Computed values

Formula & Case & Functional & Remark & Core-level Mo 3d5/2 binding-energy shift (relative to Mo bonded to 6 F in gaseous MoF6) [eV] \\
\hline
bare β-Ga2O3(010) & Mo atom (bonded to 6 F, and to O of the surface) of intact adsorbed MoF6, coverage 0.73 per nm² & HSE06 ΔSCF on r2SCAN+rVV10 geometries & not checked against measurements; the surface is metastable, as it has a lower form; partly dissociated, with a bond stretched by over 18%; at best metastable, as a reacted form is lower; a bond of the surface opens; less sure, as electrons probably drifted into a level that the hole pulls down; less sure for a transition metal in a compound & -3.93 \\